Simulation summary

* Ba2ZnS3 (space group Pnma), neutral Zn vacancy, 48-atom cell, from the pure elements: PET-OMat-S (machine-learned potential) defect formation enthalpy ΔH<sub>f</sub> 3.32 eV